Calculated properties

Formula	Space group	Case	measured	Functional	Remark	Result
trigonal Cd₃Mg₂O₈Zn₃	P3m1	ε_[0001] = -1.2%, uniaxial	-	PBE0@PBE	-	calculated direct gap Eg,dir 2.396 eV
monoclinic AlGa₂In₃N₆	Cm	-	-	rev-vdW-DF2	-	calculated band gap 0.5 eV
Ba2Si3Ge	C222	-	-	r²SCAN	doubtful: it includes the strain energy of another functional's geometry	E − E(Imm2 ordering) -2.538 meV atom⁻¹
orthorhombic GaN₄Sc₃	Pmmm	lattice parameters set to Sc₃InN₄ values	-	r2SCAN0	-	calculated band gap 2.7 eV
tetragonal NbO₈Sc₂Ta	I4̄	-2% equibiaxial strain in (001)	-	MACE-MPA-0+D3(BJ) (machine-learned potential)	-	cell volume per atom 11 Å3/atom
cubic As₃Ga₄Sb	P4̄3m	-	-	r²SCAN	-	E_form -0.4 eV per atom
MgCo2O4	Pmmn	-1.2% biaxial strain in the (100) plane	-	r2SCAN+rVV10	doubtful	mh* (harmonic average over directions) 3.216 m₀
cubic In₂O₇Os₂	Fd3̄m	-	-	GGA-PBEsol	-	net magnetic moment μ 0.2 μB per atom
rhombohedral Ba₂O₁₂V₃Zr₂	R3̄	-	-	GGA-PBEsol	-	density of states within about 0.4 eV of the Fermi energy 0.425 states/eV per atom; maximum local spin moment 1.325 μB
Ge11Si3	Cm	-	-	r²SCAN	-	me* 0.16 m₀
cubic AgTe	F4̄3m	-	-	PET-OMat-S (machine-learned potential)	-	relative energy E_rel (reference: Pnma structure) 107.2 meV atom⁻¹
triclinic Ag₄Co	P1̄	-	-	SevenNet-0 (machine-learned potential)	-	cell volume per atom 17 Å3/atom
monoclinic CdGe₃Mg₂O₆	Cm	under an applied pressure of 9 GPa	-	HSE06@PBE	-	calculated direct gap Eg,dir 1.515 eV
cubic sodium oxide	Pn3̄m	under an applied pressure of 2 GPa	Na2O (Fm-3m) at ambient pressure: density 2.36 g/cm³	LDA	-	unit-cell parameter a 4.815 angstrom; density ρ 1.844 g/cm3; mean distance to the closest neighbouring atom 2.085 angstrom; mean Na-site bond distance (CN = 2) 2.085 angstrom
Cd2HgS2Se	P3m1	-	-	PET-OMAD-S (machine-learned potential)	-	bulk modulus 56 GPa
CoZnO2	P-6m2	-	-	GGA-PBEsol	-	cell volume per atom 11 Å3/atom